DFT results

porous low-k organosilicate glass (SiCOH) with two methyl groups per three Si atoms (simulated as Si27C18O45H54), one HCl molecule, in one cell's bottleneck (nearest atom of the empty glass 3.18 Å from its center), at the TS, where the tightest contact is H···H at 2.12 Å | r2SCAN+rVV10 (remark: the glass is a bond-switching model; the top is approximate, as no saddle converged) | total Bader charge of the molecule -0.02 e | internuclear distance of the molecule's bond 1.283 Å | largest atomic displacement u_max (glass atoms only) 0.09 Å | strain energy E_strain of the host glass 0.01 eV
amorphous hydrogenated carbon (a-C:H) containing 36 at.% hydrogen (C96H54 model), one HF molecule, static structure, most stable location in one simulation box, center-to-nearest-atom distance in undisturbed glass: 2.6 Å, shortest contact: H···C 1.90 Å | r2SCAN+rVV10 (remark: the glass is a bond-switching model) | total Bader charge of the molecule -0.08 e | internuclear distance of the molecule's bond 0.962 Å | largest atomic displacement u_max (glass atoms only) 0.07 Å | strain energy E_strain of the host glass 0.02 eV
glassy phosphosilicate network of composition Si32P4O74 with 0.125 P atoms per Si, one CO2 molecule, static structure, most stable location in one simulation box, center-to-nearest-atom distance in undisturbed glass: 2.78 Å, shortest contact: C···O 2.82 Å | r2SCAN+rVV10 (remark: the glass is a bond-switching model) | total Bader charge of the molecule -0.01 e | longest molecular bond length 1.170 Å | largest atomic displacement u_max (glass atoms only) 0.06 Å | strain energy E_strain of the host glass 0.01 eV
HfO2 in non-crystalline form, one H2O molecule, static structure, most stable location in one simulation box, center-to-nearest-atom distance in undisturbed glass: 2.21 Å, shortest contact: H···O 1.47 Å | r2SCAN+rVV10 (remark: a learned potential made the glass; bonds of the glass change; for the intact gas, which may also react with the glass) | total Bader charge of the molecule -0.04 e | longest molecular bond length 1.031 Å | largest atomic displacement u_max (glass atoms only) 0.64 Å | strain energy E_strain of the host glass 0.70 eV
organosilicate glass (SiCOH) with 25% of its bridges as Si-CH2-Si (Si32C16O48H32 model), one N2 molecule, static structure, most stable location in one simulation box, center-to-nearest-atom distance in undisturbed glass: 2.76 Å, shortest contact: N···H 2.59 Å | r2SCAN+rVV10 (remark: the glass is a bond-switching model) | total Bader charge of the molecule -0.01 e | internuclear distance of the molecule's bond 1.112 Å | largest atomic displacement u_max (glass atoms only) 0.13 Å | strain energy E_strain of the host glass 0.00 eV
Al2SiO5 in non-crystalline form, one H2O molecule, static structure, most stable location in one simulation box, center-to-nearest-atom distance in undisturbed glass: 2.23 Å, shortest contact: H···O 1.61 Å | r2SCAN+rVV10 (remark: a learned potential made the glass; bonds of the glass change; for the intact gas, which may also react with the glass) | total Bader charge of the molecule -0.03 e | longest molecular bond length 1.008 Å | largest atomic displacement u_max (glass atoms only) 0.46 Å | strain energy E_strain of the host glass 0.56 eV
a-SiOCN (11 at.% H, Si40O40N18C10H14 supercell), one triplet O2 molecule, at one cell's bottleneck, in a ring of 11 Si, 1 C, 3 N and 7 O atoms, centred 2.2 Å from the nearest atom of the undisturbed glass, closest contact O to H 2.36 Å, at the transition state | r2SCAN+rVV10 (remark: the glass is a bond-switching model; the search can miss sites where the gas takes an electron or reacts) | total Bader charge of the molecule -0.02 e | retained fraction of the free molecule's spin moment, m/m_free 0.99 | internuclear distance of the molecule's bond 1.226 Å | largest atomic displacement u_max (glass atoms only) 0.14 Å | strain energy E_strain of the host glass 0.04 eV
hydrogenated amorphous silicon carbide (SiC:H) with 42% H (modelled as Si40C44H60), one N2 molecule, at one cell's lowest site, centred 2.27 Å from the nearest atom of the undisturbed glass, closest contact N to H 2.29 Å, at rest | r2SCAN+rVV10 (remark: the glass is a bond-switching model) | total Bader charge of the molecule -0.07 e | internuclear distance of the molecule's bond 1.114 Å | largest atomic displacement u_max (glass atoms only) 0.16 Å | strain energy E_strain of the host glass 0.06 eV
7 at.% F-doped silica glass (SiOF) modeled as Si36F8O68, one triplet O2 molecule, at one cell's bottleneck, in a ring of 8 Si and 8 O atoms, centred 2.46 Å from the nearest atom of the undisturbed glass, closest contact O to O 2.63 Å, at the transition state | r2SCAN+rVV10 (remark: the glass is a bond-switching model; the search can miss sites where the gas takes an electron or reacts; the top is approximate, as no saddle converged) | total Bader charge of the molecule -0.02 e | retained fraction of the free molecule's spin moment, m/m_free 0.99 | internuclear distance of the molecule's bond 1.226 Å | largest atomic displacement u_max (glass atoms only) 0.29 Å | strain energy E_strain of the host glass 0.13 eV
Si36N22C28H54 model of a-SiCN:H at 39 at% H, one NH3 molecule, static structure, most stable location in one simulation box, center-to-nearest-atom distance in undisturbed glass: 2 Å, shortest contact: N···H 1.91 Å | r2SCAN+rVV10 (remark: the glass is a bond-switching model) | total Bader charge of the molecule 0.02 e | longest molecular bond length 1.023 Å | largest atomic displacement u_max (glass atoms only) 0.58 Å | strain energy E_strain of the host glass 0.08 eV
Si46N32C26H28 model of a-SiCN:H at 21 at% H, one H2 molecule, saddle point at one simulation cell's bottleneck, Si8C4N4 ring, centered 1.62 Å from the closest atom of the pristine glass, closest contact H···H = 1.57 Å | r2SCAN+rVV10 (remark: the glass is a bond-switching model; for the intact gas, which may also react with the glass) | total Bader charge of the molecule -0.04 e | internuclear distance of the molecule's bond 0.751 Å | largest atomic displacement u_max (glass atoms only) 0.29 Å | strain energy E_strain of the host glass 0.17 eV
densified a-SiO2, one NH3 molecule, at the TS, bottleneck of one cell, ring = 8 Si + 8 O, d(bottleneck center–nearest atom) = 1.9 Å in the unperturbed host, guest–host d_min = 1.99 Å for H···O | r2SCAN+rVV10 (remark: the glass is a bond-switching model) | total Bader charge of the molecule 0.03 e | longest molecular bond length 1.022 Å | largest atomic displacement u_max (glass atoms only) 0.70 Å | strain energy E_strain of the host glass 1.01 eV
Si44N62H26 model of a-SiN:H with 20% hydrogen content, one CO molecule, saddle-point configuration at the bottleneck of a single glass model, ring made of 9 Si and 9 N, centered 1.26 Å from the nearest atom of the undeformed glass, closest gas–glass pair O–H at 2.07 Å | r2SCAN+rVV10 (remark: the glass is a bond-switching model; for the intact gas, which may also react with the glass) | total Bader charge of the molecule -0.18 e | internuclear distance of the molecule's bond 1.158 Å | largest atomic displacement u_max (glass atoms only) 1.11 Å | strain energy E_strain of the host glass 0.61 eV
hydrogen-free silicon oxycarbide glass with 9 atomic percent carbon (simulated as Si42C10O64), one CH4 molecule, transition state, bottleneck of one cell, ring atoms: 8 Si, 2 C and 6 O, center to nearest atom of unperturbed glass: 1.42 Å, shortest contact: 2.03 Å for H–O | r2SCAN+rVV10 (remark: the glass is a bond-switching model) | total Bader charge of the molecule 0.01 e | longest molecular bond length 1.087 Å | largest atomic displacement u_max (glass atoms only) 1.15 Å | strain energy E_strain of the host glass 2.64 eV
BPSG with an atomic ratio B:P:Si = 3:2:14 (modeled as Si28B6P4O75), one HF molecule, static structure, most stable location in one simulation box, center-to-nearest-atom distance in undisturbed glass: 2.08 Å, shortest contact: H···O 1.31 Å | r2SCAN+rVV10 (remark: the glass is a bond-switching model; for the intact gas, which may also react with the glass) | total Bader charge of the molecule -0.06 e | internuclear distance of the molecule's bond 1.029 Å | largest atomic displacement u_max (glass atoms only) 0.29 Å | strain energy E_strain of the host glass 0.34 eV
amorphous SiO2 with one OH group per six Si atoms (Si36O75H6 model), one triplet O2 molecule, at one cell's bottleneck, in a ring of 10 Si and 10 O atoms, centred 2.28 Å from the nearest atom of the undisturbed glass, closest contact O to O 2.58 Å, at the transition state | r2SCAN+rVV10 (remark: the glass is a bond-switching model; the search can miss sites where the gas takes an electron or reacts) | total Bader charge of the molecule -0.03 e | retained fraction of the free molecule's spin moment, m/m_free 0.99 | internuclear distance of the molecule's bond 1.224 Å | largest atomic displacement u_max (glass atoms only) 0.51 Å | strain energy E_strain of the host glass 0.17 eV